Computed values

Crystal  Space group  Case  Functional  Remark  Result
orthorhombic BaMgH4  Cmcm  -  PBEsol  -  computed smallest valence-to-conduction band gap at the same k-point 2.306 eV
shandite Co3Sn2Se2  R-3m  neutral Se vacancy, 28-atom cell  PBEsol  -  DOS near EF (about ±0.4 eV) 0.707 states/eV per atom; spin polarization around the Fermi energy -1.63 %; total spin moment per cell 3.622 μB; highest spin moment of any atom 0.767 μB
orthorhombic In4GaP3As2  Imm2  (100) slab, 8.3 Å thin film  HSE06  -  ionisation energy 5.6 eV
monoclinic Ba2Pt2In  C2/c  (010) slab, 9.3 Å thin film  r²SCAN+SOC  -  work function Φ 2.6 eV
perovskite NaOsO3  -  (100) slab, 10.7 Å thin film  MACE-MPA-0 (machine-learned potential)  -  surface energy 1.0 J m-2
rhombohedral Ta4Co7Ag  R-3m  neutral V_Co (next to 6 Co), calculated in a cell of 36 atoms  r2SCAN  -  mean radial shift ⟨Δr⟩ of the defect's first neighbours (negative if inward) -0.063 angstrom; maximum host-atom displacement Δr_max 0.071 angstrom
tetragonal Sc4AsTe4  I4/m  -  r²SCAN+SOC  -  E_f -1.4 eV per atom
tetragonal AgAl3As2Te2  P-4m2  I_Te, 1 of 8 replaced  BLYP  doubtful: it includes the strain energy of another functional's geometry  substitution energy E_sub 1.2 eV
rhombohedral Al3GaSb3As  R3m  Sn_Ga, 1 of 4 replaced  optB88-vdW  doubtful: it includes the strain energy of another functional's geometry  substitution energy E_sub 0.9 eV
hexagonal Cu6InGa  P-6m2  neutral Ga_Cu (site 2 of 2), vs. pure elements, 24 atoms/cell  MACE-MPA-0 (machine-learned potential)  -  E_form 0.1 eV
trigonal HfZr3Zn8  P3m1  neutral V_Zr (next to 1 Hf, 12 Zn and 3 Zr), vs. pure elements, 36 atoms/cell  r2SCAN  -  E_form 1.6 eV
tetragonal Hf4CoZn  P4/mmm  -  PBEsol  -  atomic volume 18 A^3/atom